Calculated properties

With DFT-LDA, we obtain for W4S3Se5 (space group P3m1) (+2.25% uniaxial strain along [0001], other dimensions held) an orientationally averaged effective hole mass (harmonic average) of 0.769 m_0. With r2SCAN meta-GGA, we obtain for Rb2LiBiCl6 (space group P4/mmm) an orientationally averaged effective hole mass (harmonic average) of 0.254 m_0.